With r2SCAN+rVV10, we obtain for P-62m Pd2Si(11-21) on P3121 GaPO4(10-10) a minimum interfacial distance of 1.72 Å and a potential step due to the interface dipole of -0.312 eV.
Calculations on titanium dioxide (101) [I4$_1$/amd] with a sodium telluride (110) [Fm$\bar{3}$m] overlayer with r2SCAN+rVV10 with HSE06 band edges yield a valence-band edge of Na$_2$Te above that of TiO$_2$ of 2.72 eV and a conduction-band edge of Na$_2$Te above that of TiO$_2$ of 1.85 eV.
With r2SCAN meta-GGA, we obtain for amorphous SiO2/HfO2 with an oxide layer of 50% Ho and 50% Sc (remark: a learned potential made the glass) a change in threshold voltage of -0.095 V, an increase in stack thickness of 2.26 Å and a formation energy per cation from the crystalline oxide of 0.073 eV.
With r2SCAN+rVV10, we obtain for silica(110) [I$\bar{4}$2d] with a NiMnSb(111) [F$\bar{4}$3m] overlayer a minimum interfacial distance of 1.83 Å.
With r2SCAN+rVV10, we obtain for calcium metaantimonate (10$\bar{1}$1) [P$\bar{3}$1m] with a lithium cyanamide (101) [I4/mmm] overlayer an interface separation energy of 1.17 J m-2, a minimum interfacial distance of 1.99 Å and a potential step due to the interface dipole of -1.47 eV.
Calculations on cobalt(10$\bar{1}$1) [P6$_3$/mmc] with a tungsten diphosphide (111) [Cmc2$_1$] overlayer with r2SCAN+rVV10 yield an interface separation energy of 3.61 J m-2, a minimum interfacial distance of 2.13 Å and a contact potential difference Φ(WP$_2$) − Φ(Co) of -0.188 eV.
Calculations on a thallium(0001) [P6$_3$/mmc] contact on lanthanum copper oxyselenide (100) [P4/nmm] with r2SCAN+rVV10 with HSE06 band edges (remark: this method failed a lab check: a barrier's change between two metals on one substrate) yield a Schottky barrier Φ$_n$ of 1.45 eV and a Schottky barrier Φ$_p$ of 1.17 eV.
Calculations on a silver(111) [Fm$\bar{3}$m] contact on silica(001) [I$\bar{4}$2d], fit 3 with r2SCAN+rVV10 with HSE06 band edges (remark: this method failed a lab check: a barrier's change between two metals on one substrate) yield a Schottky barrier Φ$_n$ of 3.74 eV and a Schottky barrier Φ$_p$ of 4.09 eV. Measurements on Ag on SiO2 (amorphous) find a Schottky barrier for electrons of 4.2 eV (film, metal Fermi level to oxide conduction band edge).